DFT results

We ran ωB97M-V/SMD//B3LYP-D4 on the transition state in the aqueous cleavage of the Si-O bond of Si(CH3)3-OH (a cluster model of a low-k organosilicate) by acid hydrolysis with H3O⁺ (3 further explicit waters, etchant at 1 mol/L, direct path with no adduct; at this point: Si-O forms and Si-O breaks) and found that its Wiberg bond index of the Si–O bond to the leaving group is 0.49, its partial charge on the central Si from IAO population analysis is 1.55 e, its IAO partial charge of the leaving oxygen atom is -0.69 e and its Wiberg bond order of the Si–O bond being formed is 0.09.
When the second saddle point on the aqueous HF$_2$⁻/NH$_4$⁺ cleavage path of the Si-O bond of Si(OSiH$_3$)$_2$(OH)-OH (cluster model of SiO$_2$), HF$_2$⁻ attacking (3 further explicit waters, etchant at 1 mol/L, its parts already together, associative path; at this point: H transfer) is calculated with ωB97M-V/SMD//B3LYP-D4, the Wiberg bond index of the Si–O bond to the leaving group is 0.70, the partial charge on the central Si from IAO population analysis is 1.91 e and the IAO partial charge of the leaving oxygen atom is -0.87 e.
We ran ωB97M-V/SMD//B3LYP-D4 on the second transition state in the aqueous cleavage of the Si-O bond of Si-OH at a corner of the cube Si8O12, whose other corners bear H (a cluster model of SiO2) by water (3 further explicit waters, in pure water, associative path; at this point: 2 H transfers) and found that its Wiberg bond index of the Si–O bond to the leaving group is 0.68, its partial charge on the central Si from IAO population analysis is 1.87 e and its IAO partial charge of the leaving oxygen atom is -0.87 e.
We ran ωB97M-V/SMD//B3LYP-D4 on the initial intermediate of water attack on the Si-O bond in Si(OH)F$_2$-OSiH$_3$, a cluster model for SiO$_2$, in aqueous solution (4 further explicit waters, in pure water, associative path; at this point: adduct) and found that its Wiberg bond index of the Si–O bond to the leaving group is 0.69, its partial charge on the central Si from IAO population analysis is 1.98 e and its IAO partial charge of the leaving oxygen atom is -1.03 e.